Simulation summary

Q: What does transition-state theory on ωB97M-V//r²SCAN+rVV10 give for the reaction C2H3O2* + H2 → AcOH + H* at a full inhibitor layer of acetic acid (bound by AcOH + OH* → C2H3O2* + H2O; 0.7 per nm²) on methylated a-SiO2 (SiOCH model) with 2.8 Si-CH3 and 1.4 OH per nm² (1.45 nm² supercell, gas pressure 10 Pa) (remark: r2SCAN+rVV10 missed its lab check on layers' densities and losses; one patch of a glass that a learned potential made; the slab may have a lower form)?
A: The common logarithm of the net per-site reaction rate in s⁻¹ at 150 °C, competition from other reactions ignored is -17.7, the common logarithm of the net per-site reaction rate in s⁻¹ at 250 °C, competition from other reactions ignored is -13.9, the common logarithm of the net per-site reaction rate in s⁻¹ at 350 °C, competition from other reactions ignored is -11.3 and the common logarithm of the net per-site reaction rate in s⁻¹ at 450 °C, competition from other reactions ignored is -9.4.